compound & space group & system & functional & result \\
\hline
Ni$_2$Te & Cmcm, orthorhombic & - & HSE06 & calculated bandgap 0.00 eV \\
Ru$_2$Y$_2$GeSi & P4mm, tetragonal & at 4 GPa & LDA & average volume per atom 18.0 A^3/atom \\
Ga$_2$ZnCuLa & I$\bar{4}$m2, tetragonal & - & PBEsol & E$_f$ -0.49 eV atom⁻¹ \\
Ni3Ga & Pm-3m & - & LDA & density of states within about 0.4 eV of the Fermi energy 1.194 states/eV per atom; maximum spin magnetic moment on a single atom 0.000 Bohr magnetons \\